At the r2SCAN level, Fe2MnNi2Pd in P4mm, #99 shows a net moment of 1.90 μB per atom.
At the PBEsol level, Y2MnSe4 in Fd-3m shows a net moment of 0.71 μB per atom.
According to PBEsol, DyBiV2O8 in I-4m2 has a net moment of 0.42 μB per atom.
According to BEEF-vdW, a slab model of the (101) surface of B2Co2Gd (about 10 Å thick) has a net moment of 1.42 μB per atom.
According to PBEsol, Ir2O6Y in P-31m, #162 (remark: not the ground state) has a net moment of 0.32 μB per atom.
At the r2SCAN+rVV10 level, a (010) slab of CrLaOSe2 in C2/m, #12 (7.7 Å film) shows a net moment of 0.70 μB per atom.
According to HISS, CaGe2IrMn in I-4m2, #119 has a net moment of 0.70 μB per atom.
At the HSE06 level, Sr2FeO3 in Immm shows a net moment of 0.67 μB per atom.
At the HSE06 level, a slab model of the (001) surface of Co3Ni2Pt (about 10 Å thick, with Cu for the outermost Co) (remark: doubtful: the run may have ended in a false, metastable or unconverged electronic or spin state) shows a net moment of 1.03 μB per atom.
At the HSE12 level, a (10-10) slab of FeNi2 in P-62m, #189 (17.6 Å film) (remark: doubtful: the cells may be in different spin or electronic states, so their differences needn't come from the stated change) shows a net moment of 1.62 μB per atom.
According to rVV10, a 2D form of Co2Se3Ti in P2_1/m, #11 (1 layer) has a net moment of 0.57 μB per atom.
According to PBEsol, AlGa5Ti9 in Cm, #8 has a net moment of 0.15 μB per atom.
At the r2SCAN level, CrFePd3Pt3 in Amm2, #38 shows a net moment of 1.01 μB per atom.
At the PBEsol level, a (100) slab of Fe3Pd2Rh in Cmmm, #65 (3.8 Å film) shows a net moment of 1.86 μB per atom.
According to rVV10, a 2D form of CoMnTe2 in P-4m2, #115 (1 layer) (remark: doubtful: the cells may be in different spin or electronic states, so their differences needn't come from the stated change) has a net moment of 0.90 μB per atom.
According to HSE06, a (010) film of LiFePb2O6 (about 8 Å thick (on the ordered crystal's own axes), with Sn for the outermost Pb) has a net moment of 0.50 μB per atom.
At the r2SCAN level, a (100) slab of Co2NiTa in I-4m2, #119 (9.0 Å film) shows a net moment of 0.67 μB per atom.
At the HSE06 level, a (0001) slab of Ni3Rh2 in R-3m, #166 (10.3 Å film) shows a net moment of 0.77 μB per atom.
At the r2SCAN level, B2 CuGd shows a net moment of 3.73 μB per atom.
According to HSEsol, the (10-10) surface of FePt2 in P63/mmc (14.9 Å film) has a net moment of 1.44 μB per atom.
According to r2SCAN, a (010) slab of C3FeLa3 in Cmcm, #63 (10.6 Å film) has a net moment of 0.28 μB per atom.
According to PBEsol, L12 Fe3Ge has a net moment of 1.56 μB per atom. As measured, it has a saturation moment per atom of 1.65 μB (cubic L1_2 (ε1), 0 K).
At the BLYP level, a (110) slab of MnTiW2 in F-43m, #216 (6.5 Å film) shows a net moment of 0.30 μB per atom.
According to r2SCAN, a slab model of the (11-20) surface of CrLiSe2 (about 7 Å thick ({110} on the underlying cubic axes), with K for the outermost Li) has a net moment of 0.75 μB per atom.